Computed values

DFT (PBEsol) predicts that the (1 0 1) face of Ba-Ir-Sn compound BaIr2Sn2 (I4/mmm, tetragonal) (film thickness 8.3 Å) has a work function Φ of 3.65 eV.

r2SCAN meta-GGA gives a (11-20) thin film of copper iron antimonide (CuFeSb) (thickness ~8 Å, Au replacing the outermost Cu atoms) a work function Φ of 4.63 eV.

HSE12s predicts that the (11-20) surface of TaCoNiSi3 (R3m) (7.7 Å film) has a work function Φ of 4.54 eV.

DFT (PBEsol) predicts that the (11-20) surface of CaScB4 (P6/mmm) (9.5 Å film) has a work function Φ of 3.15 eV.

DFT-LDA predicts that the (1 1 0) face of CsCl-type LaTl (film thickness 8.3 Å) has a work function Φ of 3.54 eV.

r²SCAN+rVV10 predicts that a 2D slab of SnGeSe3 (P-31m, trigonal) (layer number N = 1) has a work function Φ of 5.20 eV.

r2SCAN meta-GGA predicts that the (0 0 1) face of Pt-Au-Ag compound PtAu4Ag4 (I4/mmm, tetragonal) (film thickness 6.2 Å) has a work function Φ of 4.84 eV.

HSE06 hybrid DFT predicts that the (100) surface of LiLaSn2 (Cmcm) (11.3 Å film) has a work function Φ of 3.27 eV.

r2SCAN meta-GGA predicts that the (1 1 0) face of Co-Ag-Zn compound CoAg3Zn4 (P4/mmm, tetragonal) (film thickness 10.1 Å) has a work function Φ of 4.50 eV.

r2SCAN meta-GGA gives the (0001) face of cesium molybdenum sulfide (CsMo3S3) (P6_3/m, hexagonal) (film thickness 11.0 Å) a work function Φ of 4.17 eV.

DFT (PBEsol) gives a P substitutional on Se (PSe) in a sheet of titanium selenide (TiSe2) (site fraction 1/24) a work function Φ of 5.47 eV.

DFT-LDA gives Bi substituting for Mo (site 3 of 3) in a sheet of W2Mo3S2Se8 (1 in 6) a work function Φ of 5.15 eV.

HSE06 hybrid DFT predicts that the (11-20) surface of YSc2Pd4Zn (R-3m) (6.8 Å film) has a work function Φ of 3.60 eV.

r2SCAN meta-GGA predicts that the (10-10) face of titanium silicide (Ti2Si) (P-62m, hexagonal) (film thickness 11.8 Å) has a work function Φ of 3.96 eV.

r²SCAN+D3(BJ)-ATM predicts that the (100) surface of Rh4Pt5 (I4/mmm) (8.2 Å film) has a work function Φ of 4.77 eV.

optB88-vdW gives the (0 0 1) face of strontium rhodium arsenide (SrRhAs) (P2_13, cubic) (film thickness 13.0 Å) a work function Φ of 3.53 eV.

WC gives the (0 1 0) face of magnesium zinc silicide (Mg2ZnSi) (Amm2, orthorhombic) (film thickness 7.8 Å) a work function Φ of 3.75 eV.

HSE06 hybrid DFT gives the (1 0 0) face of Fe-Ga compound Fe5Ga (C2/m, monoclinic) (film thickness 3.4 Å) a work function Φ of 3.72 eV.

HSE06 hybrid DFT gives the (1 0 0) face of orthorhombic WP2 (film thickness 7.9 Å) a work function Φ of 4.77 eV.

DFT (PBEsol) predicts that the (1 0 1) face of Pd-Bi compound Pd4Bi3 (I4/mmm, tetragonal) (film thickness 7.0 Å) has a work function Φ of 4.46 eV.

r2SCAN meta-GGA gives the (1 0 0) face of zirconium manganese germanide (ZrMnGe2) (P4/nmm, tetragonal) (film thickness 11.2 Å) a work function Φ of 4.30 eV.

r2SCAN meta-GGA gives the (0 0 1) face of Tl2CdGeS4 (I-42m, tetragonal) (film thickness 13.0 Å) (remark: doubtful) a work function Φ of 5.61 eV.

r2SCAN meta-GGA predicts that the (100) surface of SrMgPdGe2 (I-4m2) (4.3 Å film) has a work function Φ of 2.90 eV.

r2SCAN meta-GGA predicts that the (11-20) face of Ca-La-Zn-Ga compound Ca2LaZn2Ga2 (R-3m, rhombohedral) (film thickness 6.6 Å) has a work function Φ of 3.51 eV.

HSE06 hybrid DFT gives the (100) surface of HfAg3 (P4/nmm) (4.8 Å film) a work function Φ of 3.78 eV.

HISS predicts that the (11-20) face of BaInTeO6 (P312, trigonal) (film thickness 5.5 Å) has a work function Φ of 8.16 eV.

MVS gives the (11-20) face of Mg-Hf-Sn compound MgHfSn2 (R-3m, rhombohedral) (film thickness 8.3 Å) a work function Φ of 3.83 eV.

DFT (PBEsol) predicts that the (1 0 1) face of CeOBiS2 (P4/nmm, tetragonal) (film thickness 7.8 Å) has a work function Φ of 3.38 eV.

DFT (PBEsol) gives the (11-20) face of Rh-Pd compound RhPd (P3m1, trigonal) (film thickness 6.8 Å) a work function Φ of 4.78 eV.

r2SCAN meta-GGA gives the (100) surface of SrCuIn3 (I4mm) (4.5 Å film) a work function Φ of 3.56 eV.

r2SCAN meta-GGA predicts that the (100) surface of Pt4Pd4Bi (I4/mmm) (4.2 Å film) has a work function Φ of 4.86 eV.

HSE06+D3(BJ) predicts that a 2D slab of MoVS3Se (Cm, monoclinic) (N = 2 layers) (remark: doubtful) has a work function Φ of 6.13 eV.